| Formula | Case | Functional | Remark | Length of the O-Si bond created by the reaction, measured in the product [angstrom] | Length of the new C-C bond in the product [Å] |
|---|---|---|---|---|---|
| methylated a-SiO2 slab modeling SiOCH, bearing 2.8 Si-CH3 groups and 1.4 OH groups per nm² | reaction CF3COOH → C2HO2F3(CH3)* (in which the surface's Si-C bond parts, with what it took from the surface in brackets), 1.45 nm² supercell | r2SCAN+rVV10 | one patch of a glass that a learned potential made; the slab may have a lower form | 1.61 | 1.51 |